Simulation summary

Ta₂VCo₃ in #194 by r2SCAN (remark: the magnetic order is undecided) -> largest atomic moment 0.31 μB, magnetisation 0.19 T, size of the spin polarisation at Fermi level 26 %, lead of parallel spins over the best other order 2.4 meV per magnetic atom
AsP₃S₆ in #11 by HSE06+D3 -> formation energy -0.15 eV per atom
Hf₃Ge in #86, (210) surface plane by r2SCAN -> work function 3.56 eV
NiAs-type PdTe by r2SCAN -> magnetic moment 0.00 μB per atom